Relaxed structures from a DFT study of S on N's site next to Ti on Al's site in AlN (P63mc)

They can include metastable forms, forms that only their symmetry keeps from distorting, and reference structures, such as a clean host or a free molecule. Many lattices were held, and may come from another functional. Learned potentials proposed many of the starting structures, and made any amorphous part.

A supercell with the defect (79 Al, 79 N, 1 S and 1 Ti atoms, charge +1, net moment 1 μB), relaxed in HSE06:
160
Lattice="-12.4285 0 0 6.2142 -5.3817 9.9579 -1.5536 13.4542 0" pbc="T T T"
Al -4.664 4.489 0
Al -9.309 7.186 0.004
Al -6.218 7.172 0.008
Al -10.862 9.846 0.003
Al -7.763 9.865 0.007
Al -4.676 9.854 0.003
Al -9.311 12.55 -0.001
Al -6.22 12.557 0.001
S 0.001 1.797 1.778
N -10.842 -0.948 1.894
N -7.76 -0.902 1.909
N -4.668 -0.897 1.911
N -1.585 -0.946 1.896
N -9.271 1.788 1.896
N -6.215 1.805 1.895
N -3.159 1.794 1.902
N -10.851 4.539 1.898
N -7.771 4.48 1.898
N -4.663 4.487 1.9
N -1.583 4.541 1.903
N -9.302 7.191 1.906
N -6.218 7.171 1.911
N -3.124 7.194 1.895
N -0.004 7.181 1.899
N -10.86 9.84 1.907
N -4.679 9.844 1.908
N -7.762 9.867 1.914
N -1.555 9.869 1.898
Al -7.726 0.897 2.491
Al -4.7 0.9 2.492
Al -9.319 3.593 2.494
Al -6.215 3.595 2.489
Al -3.115 3.596 2.496
Al -10.855 6.328 2.487
Al -7.766 6.27 2.485
Al -4.661 6.279 2.485
Al -1.579 6.329 2.493
Al -9.303 8.97 2.506
Al -6.224 8.957 2.506
Al -3.112 8.976 2.484
Al -0.004 8.972 2.485
Al -10.847 11.616 2.486
Al -4.689 11.62 2.485
Al -7.765 11.651 2.504
Al -1.555 11.654 2.493
Al -10.646 0.76 2.578
Al -1.782 0.763 2.575
Al -0.002 3.861 2.576
N -9.325 -1.793 4.379
N -6.215 -1.799 4.42
N -3.105 -1.793 4.38
N 0 -1.789 4.392
N -7.766 0.905 4.386
N -4.664 0.905 4.388
N -1.577 0.884 4.42
N 1.575 0.884 4.42
N -9.327 3.588 4.392
N -6.214 3.588 4.39
N -3.103 3.588 4.393
N -0.003 3.617 4.42
N -7.769 6.268 4.381
N -4.653 6.274 4.383
N -1.556 6.287 4.392
N 1.549 6.283 4.384
N -9.312 8.973 4.421
N -6.221 8.968 4.426
N -3.103 8.97 4.381
N -0.004 8.969 4.381
Al -7.782 -0.887 4.965
Al -4.649 -0.887 4.967
Al -1.554 -0.915 5.006
Al 1.553 -0.916 5.007
Al -9.307 1.806 5.006
Al -6.215 1.799 4.986
Al -3.123 1.806 5.005
Al -0.002 1.796 4.971
Al -7.767 4.48 4.981
Al -4.661 4.483 4.979
Al -1.571 4.501 5.006
Al 1.566 4.498 5.004
Al -6.212 7.149 4.958
Al -9.319 7.16 4.966
Al -3.11 7.179 4.98
Al -0.002 7.18 4.981
Al -7.768 9.867 5.018
Al -4.645 9.87 4.96
Al -1.553 9.864 4.975
Al 1.54 9.869 4.964
N -3.073 -3.577 6.849
N 3.079 -3.574 6.85
N -6.204 7.133 6.849
N 0.002 -3.584 6.872
N -7.797 -0.873 6.851
N -4.635 -0.874 6.855
N -1.552 -0.9 6.893
N 1.549 -0.897 6.893
N -6.215 1.793 6.883
N -3.103 1.801 6.891
N -0.003 1.793 6.868
N 3.101 1.804 6.891
N -7.769 4.478 6.881
N -4.656 4.472 6.877
N -1.556 4.489 6.892
N 1.55 4.481 6.89
N -9.327 7.141 6.855
N -3.106 7.174 6.88
N 0 7.177 6.88
N -6.212 -3.587 7.002
Al -6.216 -1.689 7.404
Al -6.121 8.912 7.368
Al 3.022 8.92 7.405
Al -3.106 -1.792 7.468
Al 0 -1.797 7.478
Al 3.103 -1.791 7.47
Al -7.776 0.913 7.474
Al -4.654 0.914 7.476
Al -1.551 0.898 7.473
Al 1.548 0.901 7.472
Al -6.213 3.588 7.471
Al -3.103 3.59 7.481
Al -0.004 3.584 7.473
Al 3.105 3.594 7.48
Al -7.768 6.269 7.461
Al -4.646 6.257 7.468
Al -1.551 6.281 7.477
Al 1.542 6.268 7.476
Al -3.089 8.967 7.466
Al -0.011 8.971 7.467
N -4.505 -4.58 9.271
N 4.519 -4.555 9.279
N -6.229 -1.625 9.279
N -1.527 -4.491 9.365
N 1.532 -4.487 9.365
Ti -6.151 -3.615 9.378
N -3.12 -1.799 9.372
N -0.003 -1.792 9.373
N 3.109 -1.792 9.374
N -4.648 0.928 9.372
N -1.553 0.894 9.373
N 1.548 0.9 9.371
N 4.644 0.931 9.368
N -6.214 3.596 9.371
N -3.095 3.588 9.375
N -0.007 3.577 9.372
N 3.101 3.601 9.375
N -4.637 6.247 9.369
N -7.769 6.289 9.367
N -1.55 6.274 9.375
N 1.533 6.256 9.374
Al -6.185 7.126 9.949
Al 3.079 7.157 9.948
Al -3.059 -3.592 9.952
Al 0.003 -3.584 9.956
Al 3.075 -3.593 9.953
Al -4.66 -0.859 9.951
Al -1.556 -0.897 9.957
Al 4.644 -0.854 9.954
Al -6.218 1.803 9.954
Al 3.094 1.81 9.956
Al 4.658 4.487 9.956
